Computed values

r2SCAN+rVV10 run on CsNa2As (space group Fm-3m) finished: crystal density = 3.76 g cm⁻³, atomization energy per atom = 1.96 eV/atom